crystal; case; functional; remark; result
In-Ga-Zn oxide (amorphous, 3:1:1 metal atomic ratio); "O atom (bonded to 1 In and 3 Zn; 3.29 Å from the defect) at an O vacancy holding one H (charge -1; as H on metal; the missing O was bonded to 2 In and 2 Zn; nearest metals Zn at 1.8 Å, Zn at 1.9 Å, In at 2.1 Å, In at 2.6 Å and Zn at 3.7 Å)"; r²SCAN; "such values missed their lab check; a learned potential made the glass; it may ionize in a larger cell; metals trap two of the electrons, and in HSE06 such forms are almost never as stable as charge +1"; "oxygen-17 quadrupolar coupling C_Q 1.14 MHz; quadrupolar asymmetry parameter ηQ 0.30"
amorphous indium zinc oxide with an atomic In:Zn ratio of 1:3; "O atom (bonded to 1 In and 4 Zn; 3.11 Å from the defect) at an O vacancy with one H 3.9 Å away (charge -1; as H on metal; the missing O was bonded to 1 In and 3 Zn; the metals nearest to the vacant site are Zn at 1.5 Å, Zn at 1.7 Å, Zn at 1.8 Å, Zn at 2.6 Å and Zn at 2.9 Å)"; HSE06 on r2SCAN geometries; "such values missed their lab check; a learned potential made the glass; metals trap two of the electrons, and in HSE06 such forms are almost never as stable as charge +1"; oxygen-17 quadrupolar coupling C_Q 2.06 MHz
amorphous indium zinc oxide with an atomic In:Zn ratio of 5:1; O atom (bonded to 4 In at 2.18 to 2.29 Å), non-defective cell, melt-quench realization 5; HSE06 on r2SCAN geometries; "such values missed their lab check; a learned potential made the glass; the sign means little, as η is near 1"; oxygen-17 quadrupolar coupling C_Q 2.25 MHz
amorphous indium zinc oxide with an atomic In:Zn ratio of 2:1; "O atom (bonded to 3 In; 2.77 Å from the defect) at an O vacancy holding two H (charge 0; as two H on metals; the missing O was bonded to 3 In and 1 Zn; nearest metals In at 2.0 Å, In at 2.1 Å, In at 2.4 Å, Zn at 2.7 Å and In at 3.3 Å)"; HSE06 on r2SCAN geometries; "such values missed their lab check; a learned potential made the glass"; oxygen-17 quadrupolar coupling C_Q 5.23 MHz